First-principles data

| Compound | Space group | Case | Functional | Remark | Result |
|---|---|---|---|---|---|
| trinickel silicide | Pm-3m | off-center Cl on the Ni site | r2SCAN | - | relaxation volume (216-site supercell) 11.2 Å³; distance from the defect atom to the nearest Ni atom 2.14 Å; displacement of the Cl defect atom from the center of its site 0.66 Å; Bader charge of the Cl defect atom -0.60 e |
| m-zirconium(IV) oxide | - | Cl-for-O substitution paired with H at an interstitial site, most stable configuration of each charge state | DD-r²SCAN | not checked against measurements | relaxation volume (charge -1, Fermi level at the valence band top) 8.5 Å³; relaxation volume (charge -1, Fermi level at the conduction band bottom) 8.2 Å³ |
| θ-tantalum(III) nitride | P-6m2 | Fe-for-Ta substitution | r2SCAN | not checked against measurements | relaxation volume -2.7 Å³; local moment on the solute 2.9 μB; change in the total moment from the defect 3.0 μB; slope of the formation energy with tensile biaxial strain in the (001) plane 32 meV/%; slope of the formation energy with tensile strain under uniaxial stress along [100] 11 meV/% |
| 4H-carborundum | - | P-for-C substitution paired with O at an interstitial site, most stable configuration of each charge state | DD-r²SCAN | not checked against measurements | relaxation volume (charge -1, Fermi level at the valence band top) 22.0 Å³; relaxation volume (charge -1, Fermi level at the conduction band bottom) 21.5 Å³; slope of the formation energy with tensile biaxial strain in the (001) plane (charge -1, Fermi level at the valence band top) -540 meV/%; slope of the formation energy with tensile strain under uniaxial stress along [100] (charge -1, Fermi level at the valence band top, minimum over orientations) -220 meV/%; slope of the formation energy with tensile strain under uniaxial stress along [100] (charge -1, Fermi level at the valence band top, maximum over orientations) -206 meV/% |
| hexagonal gallium mononitride | - | N-on-Ga antisite defect, most stable configuration of each charge state | r2SCAN | not checked against measurements | relaxation volume (charge 0) -5.4 Å³; slope of the formation energy with tensile biaxial strain in the (001) plane (charge 0) 313 meV/%; slope of the formation energy with tensile strain under uniaxial stress along [100] (charge 0) 106 meV/% |
| periclase (magnesium monoxide) | - | Ge-for-Mg substitution, most stable configuration of each charge state | HSE06 | not checked against measurements | relaxation volume (charge 0) 9.5 Å³; slope of the formation energy with tensile biaxial strain in the (001) plane (charge 0) -135 meV/%; slope of the formation energy with tensile strain under uniaxial stress along [110] (charge 0) -64 meV/% |
| aluminium | Fm-3m | substitutional Y | r2SCAN | - | relaxation volume (216-site supercell) 19.3 Å³; distance from the defect atom to the nearest Al atom 2.93 Å |
| β-trisilicon tetranitride | P6₃/m | Cr at an interstitial site, lowest-energy structure on the migration pathway | HSE06 | not checked against measurements | relaxation volume (charge +1, Fermi level at the valence band top) 3.2 Å³; relaxation volume (charge +1, Fermi level at the conduction band bottom) 5.4 Å³ |
| wurtzite aluminium nitride | - | B-for-Al substitution paired with an O-for-N substitution, most stable configuration of each charge state | HSE06 | not checked against measurements | relaxation volume (charge 0) -5.6 Å³; slope of the formation energy with tensile biaxial strain in the (001) plane (charge 0) 92 meV/%; slope of the formation energy with tensile strain under uniaxial stress along [100] (charge 0, minimum over orientations) -8 meV/%; slope of the formation energy with tensile strain under uniaxial stress along [100] (charge 0, maximum over orientations) 115 meV/% |
| molybdenum | Im-3m | substitutional vanadium | PBEsol | this method missed its lab check | relaxation volume -2.4 Å³; slope of the formation energy with tensile biaxial strain in the (110) plane 46 meV/%; slope of the formation energy with tensile strain under uniaxial stress along [100] 20 meV/% |
| hexagonal close-packed elemental ruthenium | - | substitutional Si | PBEsol | this method missed its lab check | relaxation volume -0.9 Å³; slope of the formation energy with tensile biaxial strain in the (001) plane 46 meV/%; slope of the formation energy with tensile strain under uniaxial stress along [100] 17 meV/% |
| InGaZnO4 | P2/m | N on O's site next to a vacancy of Zn, with its cations ordered, in its lowest form at each charge | r2SCAN | not checked against measurements | relaxation volume (charge -2, Fermi level at the valence band top) 0.3 Å³; relaxation volume (charge -2, Fermi level at the conduction band bottom) -6.1 Å³ |